DFT results

Calculations on N_O point defect close to the interface of amorphous Al2O3 on amorphous InGaZnO4 (within non-crystalline InGaZnO4, 2.5 Å from interface no. 1) with DFT (r2SCAN) (remark: one site in one model; shallow levels aren't counted; includes a wider rearrangement of the stack; a more oxidized form may be more stable) yield a preferred charge state for a Fermi level at the valence band top of amorphous InGaZnO4 of 5 e. Calculations on In_Si point defect close to the interface of amorphous SiO2 on amorphous InGaZnO4 (z = 0.2 Å into a-SiO2 (z = 0 at interface 1), bonding neighbors: 4 O) with hybrid DFT (HSE06) (remark: one site in one model; shallow levels aren't counted; a charge may be bound only by the small cell) yield a preferred charge state for a Fermi level at the valence band top of amorphous InGaZnO4 of 1 e and an equilibrium charge state at E_F = E_C in a-InGaZnO4 of -1 e.